{"formula": "Y2Ir5B4", "sg": "Fmmm", "xc": "PBEsol", "mean linear thermal expansion coefficient at 300 K (full QHA, PBEsol) [ppm/K]": 6.3, "proportion of the expansion from γ > 0 modes offset by γ < 0 modes at 300 K in PBEsol [%]": 0.0}
{"formula": "RbMgRu4SiAs3", "sg": "I4/mmm", "xc": "PBEsol, fully quasi-harmonic", "mean linear thermal expansion coefficient at 300 K (full QHA, PBEsol) [ppm/K]": 12.9}